formula & method & remark & result \\
\hline
In/BAs(110) & r²SCAN with HSE06 band edges & this method failed a lab check: a barrier's change between two contacts on one III–V crystal; this method failed a lab check: a barrier's change between two nitrides or other such compounds on Si or Ge & E$_{c}$ − E$_{F}$ at the interface 1.55 eV; E$_{F}$ − E$_{v}$ at the interface 0.214 eV \\
Hf$_{3}$AlN(001)/AlGaAs$_{2}$(112) [zincblende (110)] interface & r²SCAN+rVV10 with HSE06 band edges & this method failed a lab check: a barrier's change between two metals on one substrate & E$_{c}$ − E$_{F}$ at the interface 0.761 eV; E$_{F}$ − E$_{v}$ at the interface 0.989 eV \\
Tl(0001) on CaCO3(10−14) (calcite structure) & r²SCAN+rVV10 with HSE06 band edges & - & E$_{c}$ − E$_{F}$ at the interface 3.14 eV \\
TmTl(110)/ThNiSn(110) interface & r²SCAN+rVV10 with HSE06 band edges & this method failed a lab check: a barrier's change between two metals on one substrate; 4f levels left out & E$_{c}$ − E$_{F}$ at the interface -0.0755 eV; E$_{F}$ − E$_{v}$ at the interface 0.308 eV \\